Task: estimate the r2SCAN+rVV10 result for BrCa2ClF2 (P4mm, tetragonal) (at a temperature of 300 K).
Answer: κph 3.4 W/m-K, phonon thermal conductivity of the isotopically pure crystal 3.5 W/m-K, κ_lat (grain size 100 nm) 2.9 W/m-K, lattice thermal diffusivity αL 1.7 mm²/s, isochoric heat capacity Cv 2.07 MJ/(m³ K) and Cv-weighted anharmonic phonon linewidth as % of frequency 2.5

Task: estimate the r2SCAN meta-GGA result for TiGeO4 (Cmmm) (at 600 K).
Answer: phonon thermal conductivity along the a axis 5.9 W/m-K, lattice thermal conductivity along the b axis 7.5 W/m-K and κL,c 13 W/m-K

Task: estimate the r2SCAN meta-GGA result for Cu2HgS4Sn (I-42m, tetragonal) (at a temperature of 300 K).
Answer: κph 1.8 W/m-K, phonon thermal conductivity of the isotopically pure crystal 1.9 W/m-K, κ_lat (grain size 100 nm) 1.2 W/m-K, lattice thermal diffusivity αL 1.0 mm²/s, isochoric heat capacity Cv 1.80 MJ/(m³ K) and Cv-weighted anharmonic phonon linewidth as % of frequency 2.9

Task: estimate the r2SCAN meta-GGA result for 4H-zinc(II) sulfide (at a temperature of 600 K).
Answer: κph 13 W/m-K, phonon thermal conductivity of the isotopically pure crystal 13 W/m-K, κ_lat (grain size 100 nm) 5.8 W/m-K, lattice thermal diffusivity αL 6.2 mm²/s, isochoric heat capacity Cv 2.06 MJ/(m³ K) and Cv-weighted anharmonic phonon linewidth as % of frequency 4.1

Q: What does r2SCAN meta-GGA give for Na2GeO3 (Cmc21) (at 300 K)?
A: The κph is 5.0 W/m-K, the phonon thermal conductivity of the isotopically pure crystal is 5.0 W/m-K, the κ_lat (grain size 100 nm) is 3.6 W/m-K, the lattice thermal diffusivity αL is 2.1 mm²/s, the isochoric heat capacity Cv is 2.37 MJ/(m³ K) and the Cv-weighted anharmonic phonon linewidth as % of frequency is 2.7.

Q: What does r2SCAN meta-GGA give for AgF6Pd (P-1, triclinic) (at a temperature of 300 K)?
A: The κph is 2.9 W/m-K, the phonon thermal conductivity of the isotopically pure crystal is 2.9 W/m-K, the κ_lat (grain size 100 nm) is 2.4 W/m-K, the lattice thermal diffusivity αL is 1.1 mm²/s, the isochoric heat capacity Cv is 2.61 MJ/(m³ K) and the Cv-weighted anharmonic phonon linewidth as % of frequency is 3.9.

Q: What does r2SCAN+rVV10 give for cadmium(II) selenide (R3m, rhombohedral) (at a temperature of 300 K)?
A: The κph is 5.2 W/m-K, the phonon thermal conductivity of the isotopically pure crystal is 5.3 W/m-K, the κ_lat (grain size 100 nm) is 2.8 W/m-K, the lattice thermal diffusivity αL is 3.7 mm²/s, the isochoric heat capacity Cv is 1.41 MJ/(m³ K) and the Cv-weighted anharmonic phonon linewidth as % of frequency is 2.6.
As measured, CdSe (wurtzite, P63mc) has a thermal conductivity of 6.2 W/(m K) (single crystal).

Task: estimate the r2SCAN+rVV10 result for AuI2K5O2 (Pbam, orthorhombic) (at a temperature of 300 K).
Answer: κph 1.1 W/m-K, phonon thermal conductivity of the isotopically pure crystal 1.1 W/m-K, κ_lat (grain size 100 nm) 0.88 W/m-K, lattice thermal diffusivity αL 0.73 mm²/s, isochoric heat capacity Cv 1.44 MJ/(m³ K) and Cv-weighted anharmonic phonon linewidth as % of frequency 3.9

Task: estimate the r2SCAN+U result for Ni4O5Zn (C2/m, monoclinic) (at a temperature of 300 K).
Answer: κph 19 W/m-K, phonon thermal conductivity of the isotopically pure crystal 20 W/m-K, κ_lat (grain size 100 nm) 9.8 W/m-K, lattice thermal diffusivity αL 5.3 mm²/s, isochoric heat capacity Cv 3.66 MJ/(m³ K) and Cv-weighted anharmonic phonon linewidth as % of frequency 2.1

Q: What does r2SCAN+rVV10 give for AgCuSb2Se4 (C2, monoclinic) (at a temperature of 300 K)?
A: The κph is 0.71 W/m-K, the phonon thermal conductivity of the isotopically pure crystal is 0.71 W/m-K, the κ_lat (grain size 100 nm) is 0.62 W/m-K, the lattice thermal diffusivity αL is 0.43 mm²/s, the isochoric heat capacity Cv is 1.64 MJ/(m³ K) and the Cv-weighted anharmonic phonon linewidth as % of frequency is 6.6.

Task: estimate the r2SCAN meta-GGA result for Li2O7P2Pd (Imma, orthorhombic) (at a temperature of 600 K).
Answer: phonon thermal conductivity along the a axis 2.1 W/m-K, lattice thermal conductivity along the b axis 3.3 W/m-K and κL,c 1.7 W/m-K

Q: What does r2SCAN+rVV10 give for magnesium gallium sulfide (R-3m, rhombohedral) (at a temperature of 600 K)?
A: The κph is 7.2 W/m-K, the phonon thermal conductivity of the isotopically pure crystal is 7.3 W/m-K, the κ_lat (grain size 100 nm) is 5.1 W/m-K, the lattice thermal diffusivity αL is 3.7 mm²/s, the isochoric heat capacity Cv is 1.94 MJ/(m³ K) and the Cv-weighted anharmonic phonon linewidth as % of frequency is 2.5.